{"compound": "MgLaPdSi2", "space_group": "I-4m2", "method": "GGA-PBEsol", "E_f [eV/atom]": -0.80}
{"compound": "YHOSe", "space_group": "P21/m", "method": "mBEEF", "remark": "doubtful: it includes the strain energy of another functional's geometry", "E_f [eV/atom]": -2.17}
{"compound": "NiAl2O4 spinel", "method": "AM05", "remark": "doubtful: it includes the strain energy of another functional's geometry", "E_f [eV/atom]": -2.26, "measured": "formation enthalpy = -459.25 kcal/mol (298 K)"}
{"compound": "MoCu2Ru2Ni3", "space_group": "Pmm2", "method": "vdW-DF2", "E_f [eV/atom]": 0.12}
{"compound": "HfZrTaTe2Se4", "space_group": "Cm", "method": "r2SCAN+D3(BJ)", "E_f [eV/atom]": -1.13}
{"compound": "Ti2Ir3Sn2", "space_group": "R3m", "method": "HSE06", "remark": "doubtful: it includes the strain energy of another functional's geometry", "E_f [eV/atom]": -0.74}
{"compound": "Ti4TaRu3Cu2", "space_group": "R3m", "method": "r²SCAN", "E_f [eV/atom]": -0.44}
{"compound": "MnPt4Zn3", "space_group": "Pmmm", "method": "PET-OMat-S (machine-learned potential)", "E_f [eV/atom]": -0.53}
{"compound": "Sc3As2Se", "space_group": "C2/c", "method": "r²SCAN", "E_f [eV/atom]": -1.74}
{"compound": "Mg2ZnS2Se", "space_group": "Cmc21", "method": "vdW-DF2", "E_f [eV/atom]": -1.45}
{"compound": "Hf3PtS8", "space_group": "P2/m", "method": "r²SCAN", "remark": "doubtful: it includes the strain energy of another functional's geometry", "E_f [eV/atom]": -1.45}
{"compound": "BaAu2GaSi", "space_group": "P4/nmm", "method": "r2SCAN-L", "remark": "doubtful: it includes the strain energy of another functional's geometry", "E_f [eV/atom]": -0.50}
{"compound": "Ni7PtAl4", "space_group": "Pm", "method": "vdW-DF2", "remark": "doubtful: it includes the strain energy of another functional's geometry", "E_f [eV/atom]": -0.51}
{"compound": "TiPdZn2", "space_group": "F-43m", "method": "PET-MAD-S 1.6 (machine-learned potential)", "E_f [eV/atom]": -0.43}
{"compound": "Y2In4O9", "space_group": "Cm", "method": "LDA", "remark": "doubtful: it includes the strain energy of another functional's geometry", "E_f [eV/atom]": -2.59}
{"compound": "Mg4Sc3TiRh4Pt4", "space_group": "P-42m", "method": "r²SCAN", "E_f [eV/atom]": -0.97}
{"compound": "Fe3Ni3Pt8In2", "space_group": "Fmm2", "method": "HSE06", "remark": "doubtful: it includes the strain energy of another functional's geometry", "E_f [eV/atom]": -0.52}
{"compound": "Ni6Fe4CoPt", "space_group": "P1", "method": "MACE-MPA-0 (machine-learned potential)", "E_f [eV/atom]": -0.05}
{"compound": "WTi2O6", "space_group": "P-31m", "method": "HSE06", "remark": "doubtful: it includes the strain energy of another functional's geometry", "E_f [eV/atom]": -2.62}
{"compound": "TiIr2Ga", "space_group": "I4/mmm", "method": "optPBE-vdW", "remark": "doubtful: it includes the strain energy of another functional's geometry", "E_f [eV/atom]": -0.78}
{"compound": "Ag2TcBr6", "space_group": "R-3", "method": "HSE06", "remark": "doubtful: it includes the strain energy of another functional's geometry", "E_f [eV/atom]": -0.39}
{"compound": "Nb8MnReMo2", "space_group": "C2/m", "method": "GGA-PBEsol", "E_f [eV/atom]": -0.13}
{"compound": "BaW2O6", "space_group": "C2/m", "method": "HSE06", "remark": "doubtful: it includes the strain energy of another functional's geometry", "E_f [eV/atom]": -2.39}
{"compound": "K2PdSe2", "space_group": "Cmc21", "method": "WC", "remark": "doubtful: it includes the strain energy of another functional's geometry", "E_f [eV/atom]": -0.88}
{"compound": "CdSnZnO3", "space_group": "P21/m", "method": "r²SCAN", "E_f [eV/atom]": -1.35}
{"compound": "Zr2SeTe2S", "space_group": "Cm", "method": "r2SCAN+D3(BJ)", "E_f [eV/atom]": -1.39}
{"compound": "Sc2NiAl4Si2", "space_group": "I4/mmm", "method": "LDA", "remark": "doubtful: it includes the strain energy of another functional's geometry", "E_f [eV/atom]": -0.62}
{"compound": "Pb4S2SeTe", "space_group": "C2/m", "method": "LDA", "remark": "doubtful: it includes the strain energy of another functional's geometry", "E_f [eV/atom]": -0.57}
{"compound": "RbSe", "space_group": "P-62m", "method": "revTPSS", "remark": "doubtful: it includes the strain energy of another functional's geometry", "E_f [eV/atom]": -1.01}
{"compound": "Fe3Pt4Ni2", "space_group": "C2/m", "method": "GGA-PBEsol", "E_f [eV/atom]": -0.16}
{"compound": "Al6N4AsP", "space_group": "Cm", "method": "TM", "E_f [eV/atom]": -0.98}
{"compound": "ordered Zr0.5Ti1.5CS", "space_group": "P3m1", "method": "HSE06", "remark": "doubtful: it includes the strain energy of another functional's geometry", "E_f [eV/atom]": -1.43}